## C₉H₆O₈Pb₂ (space group P1̄)
r²SCAN+rVV10 results
energy above hull: 121 meV/atom
cohesive energy: 5.28 eV/atom
density: 4.11 g/cm³
formation energy with spin-orbit coupling: -0.755 eV/atom

## YAl2 (space group Fd-3m), (100) surface, ending in half a plane of Y over 2 Al
r2SCAN results
outer atoms move out from slab middle (Y): -0.07 Å